When niobium tungsten vanadium oxide (NbWV2O8) (space group #10) (-1% strain applied along the [100] axis) is calculated with DFT-PBE, the longest distance from V to its first shell of neighbours is 2.021 Å and the mean transverse strain is 0.379 %.
When V12AlSn3 intermetallic (space group #47) (at 10 gigapascals) is calculated with DFT (r2SCAN), the longest distance from V to its first shell of neighbours is 3.011 Å and the change in volume is -5.049 %.
We ran DFT-PBEsol on niobium titanium vanadium oxide (Nb2TiVO8) (space group #8) (+0.75% strain applied along the [010] axis) and found that its longest distance from V to its first shell of neighbours is 2.185 Å and its mean transverse strain is -0.285 %.
When CuV2O6 (space group P-1) (+1.5% biaxial strain in the (010) plane) is calculated with DFT-PBEsol, the longest distance from V to its first shell of neighbours is 1.983 Å.
When vanadium tantalum oxide (VTaO4) (space group #65) (biaxially strained by -1% in the (100) plane) is calculated with DFT-PBE, the longest distance from V to its first shell of neighbours is 2.017 Å and the strain normal to the (100) plane is 0.347 %.
We ran DFT-PBEsol on Ta3VO10 (space group Pm) and found that its longest distance from V to its first shell of neighbours is 2.042 Å.
When hafnium titanium vanadium nitride (HfTiV2N4) (space group #10) (biaxially strained by +1% in the (001) plane) is calculated with DFT-PBEsol, the longest distance from V to its first shell of neighbours is 2.115 Å and the strain normal to the (001) plane is -0.826 %.
When niobium vanadium silicide (NbV2Si6) (space group #21) (at 4 gigapascals) is calculated with DFT-PBEsol, the longest distance from V to its first shell of neighbours is 2.700 Å and the change in volume is -2.061 %.
We ran DFT (r2SCAN) on molybdenum vanadium oxide (MoV3O8) (space group #12) (biaxially strained by -1.5% in the (001) plane) and found that its longest distance from V to its first shell of neighbours is 1.961 Å and its strain normal to the (001) plane is 1.737 %.
We ran DFT-PBEsol on potassium lithium vanadium sulfide (K2LiVS4) (space group #70) (biaxially strained by +1% in the (001) plane) and found that its longest distance from V to its first shell of neighbours is 2.149 Å and its strain normal to the (001) plane is -0.657 %.
When titanium vanadium oxide (TiV3O8) (space group #10) (biaxially strained by -0.75% in the (001) plane) is calculated with DFT-PBEsol, the longest distance from V to its first shell of neighbours is 1.962 Å and the strain normal to the (001) plane is 0.914 %.
When hafnium vanadium oxide (HfVO4) (space group #7) (biaxially strained by +1% in the (001) plane) is calculated with DFT-PBEsol, the longest distance from V to its first shell of neighbours is 2.259 Å and the strain normal to the (001) plane is -0.839 %.